DFT results

Q: What does B3LYP-D4/C-PCM give for the third transition state in the aqueous cleavage of the Si-N bond of Si(NH2)2(OH)-NHSiH3 (a cluster model of silicon nitride) by NH2OH (by its O) (3 further explicit waters, etchant at 1 mol/L, associative path; at this point: H transfer)?
A: The distance between the central Si and the leaving N is 1.912 angstrom and the magnitude of the imaginary frequency ν‡ is 857 cm⁻¹.

Task: estimate the r2SCAN+rVV10 result for the band of the C-C stretch of CH3 bonded to C (one mode per cell) at the reacting site after the step O-H* + ZnEt2 → O-ZnEt* + C2H6 on a-InGaZnO4 surface at a coverage of 6.9 OH/nm² (slab model with a cell area of 1.2 nm²) (remark: one small patch, and a learned potential made the glass; the product may have lower forms).
Answer: mean bond length ⟨r⟩ of the stretching bonds 1.531 angstrom

Q: What does r2SCAN+rVV10 give for HfO2:(La,V) in the polar Pca2₁ phase, on 3.12% and 3.12% of cation sites respectively (unstressed, one Hf30LaVO64 SQS, uniform polarization inversion, polar → tetragonal → reversed polar) (remark: the tetragonal structure is distorted)?
A: The volume per cation at the transition state is 33.73 Å^3 and the calculated VBM–CBM gap (at the transition state) is 2.3 eV.

Task: estimate the RPBE on r2SCAN geometries result for the recoil ejection of Si(NH3) from the surface of β-Si3N4(0001) with 6.0 NH2 and 6.0 NH per nm², then modified (added HCl: 0.7 per nm²) (kick along the outward normal to the group Si(NH3) as a whole, which has 3 Si-N bonds to the surface and whose Si lies 2.70 Å below the highest atom, 1.50 nm² cell at 0 K) (remark: not checked against measurements).
Answer: energy required to fully detach neutral Si(NH3) without re-optimisation of either fragment 14.06 eV